{"formula": "Hf2Ta2AlC3", "sg": "P63/mmc, no. 194", "xc": "r2SCAN meta-GGA", "color coordinate L*": 76, "CIE a*": 5, "b* value": 2, "C*": 6}